First-principles data

When Ba2PbS3 (P-3m1) is calculated with PBEsol (remark: without LO-TO splitting), the highest zone-center phonon is 235 cm⁻¹.
When MoWO6 (Pma2) is calculated with MVS (remark: doubtful), the hole mass (harmonic mean over directions) is 1.507 m_e.